DFT results

With r2SCAN, we obtain for AlMoZr$_{2}$ [P4/mmm, #123] (remark: metallic, and in good metals electrons carry most of the heat) a bulk over shear modulus of 2.51, a longitudinal sound speed of 5.43 km/s, a transverse sound speed of 2.77 km/s, a mean sound speed of 3.10 km/s, a Debye temperature of 346 K and a minimum lattice thermal conductivity of 0.85 W/(m K).
Calculations on Zn$_{3}$CsF$_{9}$ [P6/mmm, #191] with r2SCAN yield a mean Bader basin volume (Cs) of 33.5 Å³, a mean Bader basin volume (Zn) of 7.5 Å³ and a mean Bader basin volume (F) of 14.1 Å³.
With r2SCAN, we obtain for Pt$_{8}$MgY$_{3}$ [R3m, #160] a nearest neighbours (Pt–Pt) of 2.67 Å, a nearest neighbours (Mg–Pt) of 3.02 Å and a nearest neighbours (Y–Pt) of 3.05 Å.
Calculations on C$_{10}$H$_{24}$CdCl$_{2}$N$_{4}$S$_{2}$ [P$\bar{1}$, #2] with r²SCAN+rVV10 yield a nearest neighbours (N–H) of 1.03 Å, a nearest neighbours (H–C) of 1.09 Å, a nearest neighbours (N–C) of 1.18 Å, a nearest neighbours (C–S) of 1.63 Å, a nearest neighbours (H–Cl) of 2.15 Å and a nearest neighbours (N–Cd) of 2.30 Å.
Calculations on NiFrP$_{3}$O$_{9}$ [R32, #155] with r²SCAN+U yield an energy above hull of 0.0 meV/atom, a density of 3.77 g/cm³ and a formation energy with spin-orbit coupling of -2.324 eV/atom.
Calculations on CoTi$_{5}$ [P6$_{3}$/mmc, #194] with r2SCAN yield a unscreened plasma energy of free electrons of 2.47 eV, a least unscreened plasma energy over polarisations of 2.29 eV, a lowest plasmon of 10.87 eV, a plasmonic quality −ε1/ε2 at 633 nm of 0.13, a sunlight absorbed by an opaque piece of 38 % and a daylight through a 10 nm film of 21 %.
With r²SCAN+rVV10, we obtain for GeIrS$_{3}$ [P2$_{1}$/m, #11] an energy of formation of -0.4 eV/atom.
Calculations on PaAg$_{2}$Na$_{2}$Te$_{4}$ [C2/m, #12] with HSE06 yield a calculated band gap of 1.1 eV.